Computed values

| crystal | system | functional | remark | ¹⁴N Fermi contact hyperfine constant [MHz] | dipolar hyperfine coupling T of ¹⁴N (A∥ = A_iso + 2T) [MHz] |
|---|---|---|---|---|---|
| wurtzite aluminum nitride | Ge-vacancy pair (Ge_Al–V_N), charge +1, spin 1/2, about Cs symmetry, nucleus: N with 3 Al at 1.89 to 1.91 Å and 1 Ge at 1.93 Å, 1.93 Å from the atom with the most spin | r2SCAN on HSE06 geometries | in a test radical the isotropic part was over 25% off the all-electron value | 20.5 | 3.05 |